formula, space group, system, experiment, theory, remark, result
Ti₃ZnN, Cmcm, "substitutional Cu on the Zn site (CuZn), 25% Cu", -, r2SCAN+D3(BJ), -, density of electronic states g(E) within roughly 0.4 eV on either side of the Fermi level 0.658 states/eV per atom
Ag₃VTe₄, P4̄3m, "substitutional Na on the Ag site (Na_Ag), 1 in 12", -, MN12-SX, -, computed widest DOS gap near the Fermi level EF 1.238 eV; computed HOMO-LUMO gap 1.238 eV
Nb₄WMo₅, P4/mmm, "(1 1 0) face, 9.0 Å film", -, LDA, doubtful, density of electronic states g(E) within roughly 0.2 eV on either side of the Fermi level 0.774 states/eV per atom
InGa4Sb5, I-4, -, -, PBEsol, -, volume per atom 29.7 Å³/atom
Ti₂ZrMoSe₈, C2/m, "nanosheet, 1 layer", -, LDA, -, density of electronic states g(E) within roughly 0.2 eV on either side of the Fermi level 0.639 states/eV per atom; maximum local spin moment 0.002 Bohr magnetons
IrNi₅, C2/m, -, -, MACE-MPA-0 (machine-learned potential), without LO-TO splitting, maximum zone-center phonon frequency (no LO-TO splitting) 240 cm^-1
Mg₂HgZn₂Se₅, Cm, "neutral Zn vacancy (VZn) (site 1 of 2), 30-atom cell", -, PBEsol, doubtful, net spin magnetisation per cell 0.168 Bohr magnetons; maximum local spin moment 0.028 Bohr magnetons
Ti₂NbIn, Fm3̄m, -, -, r2SCAN+SOC, -, density of electronic states g(E) within roughly 0.4 eV on either side of the Fermi level 0.914 states/eV per atom
Ca₆Mg₂O, Fm3̄m, "(1 1 1) face, 5.8 Å film", -, r2SCAN, -, average distance from each atom to its closest neighbor 2.686 Å; film thickness measured between the outermost atomic centers 2.805 Å; smallest interatomic separation 2.454 Å
Fe₂IrCo₅, I4/mmm, "neutral Co-on-Fe antisite defect (CoFe), 32-atom cell", -, PBEsol, -, density of electronic states g(E) within roughly 0.4 eV on either side of the Fermi level 1.087 states/eV per atom; spin polarization around the Fermi energy -58.29 %; net spin magnetisation per cell 59.71 Bohr magnetons; maximum local spin moment 2.744 Bohr magnetons
TiSi₃C₄, P3m1, "substitutional Ta on the Ti site (TaTi) (site 2 of 2), 12.5% Ta", -, r2SCAN+D3(BJ), -, net spin magnetisation per cell 1 Bohr magnetons; maximum local spin moment 0.111 Bohr magnetons
RbHgGaF₆, P312, "neutral F vacancy (VF), 27-atom cell", -, r2SCAN, doubtful: the result may have an error that comes from the set-up or the analysis, average outward displacement of the defect's nearest neighbors 0.375 Å
CdZn₄SeTe₄, Imm2, "(1 0 0) face, 8.6 Å film", -, r2SCAN+D3(BJ), -, surface energy 0.45 J/m^2
Pd5Al3, P63/mcm, "neutral Pd vacancy (15-fold site), 32-atom cell", -, r2SCAN, -, average outward displacement of the defect's nearest neighbors -0.009 Å; largest displacement magnitude among host-lattice atoms 0.215 Å
Fe₅O₈, C2/m, "(1 0 0) face, 14.3 Å film", -, HSE06, "doubtful: the run may have ended in a false, metastable or unconverged electronic or spin state", computed band gap Eg 1.61 eV
Ni₂CuIn₂, P3̄m1, -, -, SevenNet-0 (machine-learned potential), -, elastic stiffness coefficient c44 31.76 GPa; polycrystalline Poisson's ratio ν (Hill average) 0.400; longitudinal wave speed cL in a polycrystal 4.277 km s⁻¹; isotropic aggregate VS 1.745 km s⁻¹; θD from the mean sound velocity 233.1 K
W7Mo, R-3m, "Ta substituting for Mo, 1 in 4", -, r2SCAN, -, density of electronic states g(E) within roughly 0.4 eV on either side of the Fermi level 0.457 states/eV per atom
Ni₃AgCu₄, Pmm2, "neutral Ni-on-Ag antisite defect (NiAg), 32-atom cell, from the pure elements", -, r2SCAN, -, formation enthalpy -0.37 eV
CaNbB₄, P6/mmm, "(112̄0) face, 9.3 Å film", -, HSE12s, -, computed band gap Eg 0.00 eV
RbNbS₃, Cmc2₁, "(0 1 0) face, 6.1 Å film", -, HSEsol, -, ionization potential (IP) 5.21 eV
MnPt₂Se₆, -, nanosheet, -, r2SCAN, -, maximum local spin moment 3.370 Bohr magnetons
AuAgIn, P3m1, -, -, TM, doubtful, density of electronic states g(E) within roughly 0.4 eV on either side of the Fermi level 0.294 states/eV per atom
Ni5O8, C2/m, "(100) surface, 9.0 Å film", -, r2SCAN+rVV10, not the ground state, magnetic moment 0.31 μB per atom
HfZrGa₂, I4₁md, "(1 1 0) face, 8.1 Å film", -, r2SCAN, -, computed band gap Eg 0.00 eV
Sn₄Ge₅Si₇, P3m1, "neutral Si vacancy (VSi) (site 2 of 7), 48-atom cell, from the pure elements", -, r2SCAN, doubtful, formation enthalpy 1.21 eV
Zr₃NbPd₂, P4/mmm, -, -, PBEsol, -, lowest ω_opt(Γ) (< 0 if imaginary) 69.93 cm^-1
Nb₅C₄N, R3̄m, "substitutional Se on the N site (SeN), 1 in 4", -, PBEsol, -, density of electronic states g(E) within roughly 0.4 eV on either side of the Fermi level 0.372 states/eV per atom
CuAgHgSiS4, Pc, -, -, PBEsol, -, heat of formation -0.40 eV atom⁻¹
In₆GaAs₂Sb₅, Cm, "neutral Sb-on-As antisite defect (SbAs) (next to 1 Ga and 3 In), 42-atom cell, from the pure elements", -, AM05, doubtful: it includes the strain energy of another functional's geometry, formation enthalpy 0.21 eV
delafossite silver indium oxide, -, -, "band gap 1.92 eV (α, delafossite)", GW (G0W0 from HSE06), -, computed band gap Eg 2.13 eV
V₂CrCo, P4/mmm, -, -, r2SCAN+rVV10, doubtful, density of electronic states g(E) within roughly 0.4 eV on either side of the Fermi level 0.761 states/eV per atom; spin polarization around the Fermi energy 61.17 %; maximum local spin moment 1.261 Bohr magnetons
CsRb₄Br₅, I4/mmm, "(1 0 0) face, 9.8 Å film", -, PBEsol, -, surface energy 0.19 J/m^2